| compound | space group | theory | computed SOC-corrected band gap [eV] |
|---|---|---|---|
| In-Bi compound In5Bi2 | C2/m, monoclinic | r2SCAN+rVV10 | 0.00 |
| Ta3Mo2Ir | Cmmm | r2SCAN meta-GGA | 0.00 |
| barium iridium arsenide BaIr2As2 | I4/mmm, tetragonal | r2SCAN meta-GGA | 0.00 |
| gold tin telluride AuSnTe | Pmn2_1, orthorhombic | HSE06 hybrid DFT | 0.00 |
| FrAuTl2 | Cmcm | r2SCAN meta-GGA | 0.00 |
| SbP | C2 | HSE06 hybrid DFT | 0.00 |
| thallium manganese telluride Tl2Mn3Te6 | C2/m, monoclinic | r2SCAN+rVV10 | 0.00 |
| Mg-Rh-Sn compound MgRhSn | F-43m, cubic | r2SCAN meta-GGA | 0.00 |